Formula, Space group, Theory, Volume [Å³ per atom]
monoclinic Zn3GeO5, "P2_1/c, No. 14", r²SCAN, 12.0
orthorhombic Pd3B2, "Pmn2_1, No. 31", r²SCAN, 12.2